Crystal  System  Functional  Remark  Result
cluster of 5 Cu atoms on adsorbate-free Ge(100) in the p(2×2) buckled-dimer reconstruction  lowest-energy structure found, unreacted with the surface  rev-vdW-DF2  the same calculation in r2SCAN+rVV10 missed its lab check; an atom lies within the surface; may include a change of the surface itself; includes the cost of raising sunken adatoms to the surface; rests on an intact structure that is metastable against reacting with the surface  energy gain per atom on clustering of isolated adatoms (positive if clustering is favorable) -0.09 eV
the aqueous cleavage of the Si-N bond of Si(OH)3-NHSi(NH2)3 (a cluster model of silicon nitride) by water  3 further explicit waters, in pure water, an alternative to the lowest path found, associative path  LC-ωPBE-D3(BJ)/SMD//B3LYP-D4  this method missed its lab check; ωB97M-V's Si-N barriers are far below those from measured etch rates  effective activation Gibbs energy at 25 °C (maximum rise above the lowest preceding minimum, reactants included) 76.2 kJ mol⁻¹
amorphous indium gallium zinc oxide with an atomic ratio of In:Ga:Zn = 2:3:1  36 Ga atoms, pristine structure from quench run 6  DFT-r2SCAN  not checked against measurements; a learned potential made the glass  atom-to-atom spread (1σ) of the initial-state Ga 1s shift 0.26 eV; most negative deviation of the initial-state gallium 1s binding energy from its mean -0.46 eV; maximum initial-state Ga 1s binding-energy shift relative to the mean over these atoms 0.50 eV
aqueous cleavage of the Si-N bond of Si(SiH3)(NH2)2-NHSiH3 (a cluster model of silicon-rich nitride) by HF with H3O⁺  associative (A) path, second alternative to the lowest found, 3 added explicit waters, 1 M preassembled etchant  LC-ωPBE-D3(BJ)/SMD//B3LYP-D4  this method missed its lab check; rough, as a constrained structure stands in for a saddle; ωB97M-V's Si-N barriers are far below those from measured etch rates  effective activation Gibbs energy at 25 °C (maximum rise above the lowest preceding minimum, reactants included) 43.4 kJ mol⁻¹
amorphous In-Ga oxide (In:Ga = 1:5)  Ga atom (bonded to 4 O; 1.79 Å from the defect) at an O vacancy (charge +2; the missing O was bonded to 3 Ga; nearest metals Ga at 1.8 Å, Ga at 2.3 Å, Ga at 2.4 Å, Ga at 2.5 Å and In at 3.5 Å)  DFT-r2SCAN  not checked against measurements; a learned potential made the glass; without the cell's charged background, about 0.2 eV higher per unit of positive charge; with the core hole its sign may differ  initial-state Ga 1s binding energy relative to the average for gallium in the defect-free film 0.56 eV; initial-state chemical shift of the Ga 1s XPS binding energy from the same atom's defect-free value 0.60 eV
h-boron nitride  defect pair of silicon substituting for boron and silicon substituting for boron, at the measured lattice, charge 0, atom: Si with 3 N at 1.74 to 1.75 Å and 1 B at 2.13 Å, part of the defect  r²SCAN ΔSCF  such values missed their lab check; the frozen core may make Si's shifts 10 to 20% too large  Si 2p binding energy minus that of silicon substituting for boron in charge state +1 -2.62 eV; initial-state term of ΔEB(Si 2p) (reference: Si on the B site, defect charge +1) -2.39 eV; final-state component of the Si 2p CLS (vs. Si_B with q = +1) -0.23 eV
amorphous In-Zn mixed oxide with a molar In-to-Zn ratio of 2:1  In atom (bonded to 5 O; 3.43 Å from the defect) at an O vacancy holding one H (charge +1; as H on metal; the missing O was bonded to 3 In; nearest metals In at 2.0 Å, In at 2.3 Å, In at 3.4 Å, In at 3.6 Å and In at 3.8 Å)  LAK on r²SCAN geometries  such values missed their lab check, which had only other elements; a learned potential made the glass  QCC C_Q for In-115 116 MHz
amorphous In-Ga mixed oxide with a molar In-to-Ga ratio of 2:1  Ga atom (neighbours O at 1.80, 1.80, 1.86 and 1.88 Å; nearest metal In at 2.91 Å; 2.94 Å from the defect) at an O vacancy (charge +2; the missing O was bonded to 1 In and 2 Ga; nearest metals Ga at 2.6 Å, In at 2.7 Å, In at 2.9 Å, Ga at 2.9 Å and Ga at 3.5 Å)  DFT-r2SCAN  such values missed their lab check; a learned potential made the glass; includes a lasting rearrangement of the glass  gallium-71 quadrupolar coupling C_Q 16.3 MHz; EFG asymmetry parameter η 0.42
amorphous InGaZnO₄ with 6.9 OH/nm²  band of the O-H stretch of hydrogen-bonded OH bonded to Ga and In (the higher in wavenumber of 2 such; one mode per cell) at the reacting site after the step O-H* + WF6 → O-WF5* + HF, cell covering 1.2 square nanometres  r²SCAN+rVV10  one small patch, and a learned potential made the glass; the product may have lower forms  average length of the stretching bonds 0.972 Å; Cartesian spring constant between the bonded atoms along the internuclear axis 45.5 eV/Å²; H···F hydrogen bond distance 1.98 Å
aqueous cleavage of the Hf-O bond in Hf(OH)₃-OZr(OH)₃ (cluster model of doped or mixed HfO₂) by H₂O₂ with its O-O bond intact  3 extra explicit H2O, [etchant] = 1 M, incoming ligand coordinates to the metal first  LC-ωPBE-D3(BJ)/SMD//B3LYP-D4  this method missed its lab check; includes the metal's uptake of water; the metal may hold too few waters; forms with a further bridge, which can be much lower, were left out  free energy of the fourth transition state (Hf–O bond breaking with hydrogen transfer) with respect to the isolated reactants at 25 °C -49.3 kJ mol⁻¹; G(product complex) − G(separated reactants) at 25 °C -71.3 kJ mol⁻¹
baddeleyite-type hafnia  defect pair of sulfur substituting for oxygen and yttrium substituting for hafnium, charge state -1, at the O site coordinated by 3 Hf at 2.04–2.14 Å  DFT-r2SCAN  -  Q_O (Bader, single atom at r = 2.2 Å from the defect centre) -1.36 e; mean Bader charge on 2 O atoms at 2.3 Å from the defect centre -1.33 e; Q_O (Bader, single atom at r = 2.7 Å from the defect centre) -1.32 e; Q_Hf (Bader, single atom at r = 2.7 Å from the defect centre) 2.54 e; Q_Hf (Bader, single atom at r = 2.8 Å from the defect centre) 2.54 e; Q_O (Bader, single atom at r = 3.0 Å from the defect centre) -1.29 e
single La adatom on the Si-terminated surface of the ThSi₂-type LaSi₂(101) slab  lowest-energy displacement pattern found for the top atoms in the termination's own unit cell  DFT-PBEsol  the same calculation in r2SCAN missed its lab check on pure metals' adatoms; its lowest form is La on Si's site plus Si adatom; a lower path may exist; this form of the face wouldn't be stable in equilibrium  barrier height for migration along the [010] direction 0.93 eV; E_f + Em, diffusion ∥ [010], stoichiometric, 300 °C 2.48 eV; transition-state energy relative to the unreconstructed defect for migration along [010] 0.61 eV; migration barrier across [010] 1.05 eV; diffusion activation energy Q = E_f + Em across [010], stoichiometric crystal at 300 °C 2.61 eV; diffusion barrier across [010] measured from the lowest-energy metastable state on the pathway 0.73 eV